DFT results

Formula  Symmetry  Functional  Remark  Formation energy [eV per atom]
Te5Se3O16  Pm  DFT (LDA)  doubtful: it includes the strain energy of another functional's geometry  -1.17
tetragonal HfCuAl$_5$  P4/mmm  PET-OMat-S (machine-learned potential)  -  -0.24